Q: What does r²SCAN+U give for Rb2NpZrO6 in No. 225?
A: The 4p-projected electron count per Rb site in the occupied bands is 5.9, the rubidium 4p band centre (filled states only, valence band top at zero) is -8.32 eV, the 6d-projected electron count per Np site in the occupied bands is 1.7, the neptunium 6d band centre (filled states only, valence band top at zero) is -2.75 eV, the 5f-projected electron count per Np site in the occupied bands is 3.5 and the neptunium 5f band centre (filled states only, valence band top at zero) is -1.31 eV.

Task: estimate the r²SCAN result for Sr2Pt2Zn15 in No. 166.
Answer: reflectivity (450 nm) 62 %, reflectivity (550 nm) 67 %, reflectivity (633 nm) 70 % and reflectivity (650 nm) 72 %